BSi2P (space group I-42d), substitutional As on the P site (As_P), 1/16 substitution
functional: r2SCAN
substitution energy E_sub: 0.50 eV

Zr2Ni12Si7 (space group P-3), substitutional Ga on the Si site (Ga_Si) (6-fold site), 1/14 substitution
functional: HSE06
substitution energy E_sub: 0.17 eV

K2NaInAs2 (space group C2/c), P substituting for As, 1 in 8
functional: r2SCAN
substitution energy E_sub: 0.24 eV

CoOsF6 (space group R-3), substitutional Zn on the Co site (Zn_Co), 1/4 substitution
functional: r2SCAN
remark: doubtful: two programs disagree under PBEsol
substitution energy E_sub: -1.42 eV